Computed values

t-phase (P42/nmc) ZrO$_{2}$ containing 6.25 at.% Al on a cation basis and compensating V_O on 1.56% of the O sites, with Al successively filling adjacent cation planes parallel to (001) of the polar phase, supercell of Zr$_{30}$Al$_{2}$O$_{63}$, σ$_{ij}$ = 0 for all components
functional: HSE06 on r2SCAN+rVV10 geometries
remark: not checked against measurements
calculated energy gap (counting any defect levels): 5.45 eV

monoclinic (P21/c) HfO2 with Se on 3.12% of the anion sites, stress-free, Hf32O62Se2 cell
functional: HSE06 hybrid DFT
remark: not checked against measurements
calculated energy gap (counting any defect levels): 4.04 eV

Zn$_{0.67}$Mg$_{0.33}$O with 4.17% cation-site Hf doping compensated by 4.17% cation-site vacancies in the layered-hexagonal (h-BN-type) phase, layers held planar, σ = 0, single SQS configuration, Zn$_{28}$Mg$_{16}$Hf$_{2}$O$_{48}$
functional: DFT-LDA
remark: the same calculation in HSE06 missed its lab check
calculated energy gap (counting any defect levels): 1.61 eV

wurtzite ZnO with 8.33% Be on the cation sublattice, (0001) layer, 0% biaxial strain, one quasi-random Zn$_{44}$Be$_{4}$O$_{48}$ structure, lowest polarization-inversion path found with no constraint on the path, 48 formula units
functional: HSE06 on r2SCAN+rVV10 geometries
calculated energy gap (at the transition state): 2.80 eV

two-layer slab of CdI$_{2}$-type PbCl$_{2}$ stacked parallel as AbC AbC, atomic planes listed from the bottom, A/B/C for anions and a/b/c for cations
functional: DFT-LDA
remark: not checked against measurements
calculated energy gap: 2.58 eV

rock-salt ZnO with 4.17% Y substitution and 2.08% compensating cation vacancies (both per cation site), σ = 0, single SQS configuration, Zn$_{45}$Y$_{2}$O$_{48}$
functional: HSE06 on r2SCAN+rVV10 geometries
remark: this method missed its lab check
calculated energy gap (counting any defect levels): 2.83 eV

tetragonal (P42/nmc) HfO2 with Ho on 12.5% of the cation sites and compensating vacancies on 3.12% of the O sites, stress-free, one quasi-random Hf28Ho4O62 cell
functional: HSE06 hybrid DFT
remark: not checked against measurements; the tetragonal cell is distorted, and is tetragonal only on average; 4f levels left out
calculated energy gap (counting any defect levels): 5.97 eV

layered hexagonal (held flat) AlN with Mg on 8.33% of the cation sites and Zr on 8.33% of the cation sites, clamped to the wurtzite phase's (0001) plane at -2% biaxial strain, one quasi-random Al40Mg4Zr4N48 cell
functional: HSE06 on r2SCAN+rVV10 geometries
remark: this method missed its lab check
calculated energy gap (counting any defect levels): 2.82 eV